r2SCAN+D3(BJ) gives 9R Li a density of states within about 0.4 eV of the Fermi energy of 0.429 states/eV per atom.
SCAN gives the lithium copper mercury iodide LiCuHgI$_{4}$ (P222) (remark: doubtful) a conduction-band effective mass of 0.28 mₑ.
PBEsol predicts that a neutral C vacancy (site 4 of 4) in calcium magnesium carbide CaMgC$_{4}$ (Cm) (24-atom simulation cell) has a total spin moment m$_{s}$ of the cell of 1.999 μB and a highest spin moment of any atom of 0.732 μB.
vdW-DF gives a (11$\bar{2}$0)-oriented surface of gallium aluminum nitride GaAlN$_{2}$ (P3m1) (d$_{slab}$ = 9.4 Å) an E$_{vac}$ − E$_{CBM}$ of 3.39 eV.
revTPSS predicts that the bismuth iron aluminum oxide Bi$_{2}$FeAlO$_{6}$ (R3) has a highest spin moment of any atom of 3.988 μB.
PBEsol gives FeTeSe (100) (Pmn2$_{1}$) (d$_{slab}$ = 9.3 Å) (remark: doubtful) a WF of 4.90 eV.
PBEsol predicts that the (11-20) surface of InGaPAs (P3m1) (4.1 Å film) has an E$_{vac}$ − E$_{CBM}$ of 3.76 eV.
PBE gives Pb substituting for Ag (11-fold site) in Ag$_{2}$CuSn intermetallic (P2$_{1}$/m) ((001) biaxial strain ε$_{∥}$ = -1.2% (ordered-cell indexing), 6.25% Pb) a cell parameter a of 4.907 Å, a lattice parameter b of 4.604 Å, a lattice constant c of 6.521 Å, a ⟨d$_{NN}$⟩ (dopant site, 11-fold coordination) of 3.101 Å and a relative variation of the volume per atom of 3.297 %.